Y<sub>2</sub>Se<sub>3</sub> (space group C2/m) was studied in PET-OMAD-S (machine-learned potential) (remark: without LO-TO splitting), where its highest phonon wavenumber at q = 0 (without LO–TO splitting) equals 222 cm^-1.